First-principles data

Formula & Symmetry & System & Theory & Remark & Isotropic ¹⁰⁷Ag hyperfine coupling a [MHz] & Axial ¹⁰⁷Ag hyperfine coupling b (A∥ = a + 2b) [MHz] \\
\hline
InGaZnO4 & P2/m & Ag on Ga's site, Ga and Zn ordered in rows, charge -1, spin 1/2, about Cs symmetry, nucleus: Ag with 5 O at 2.09 to 2.23 Å, part of the defect and with the most spin & PBEsol on HSE06 geometries & transition-metal guests' couplings missed their lab check; the orbital term is left out, and may be large & 34.7 & -29.0 \\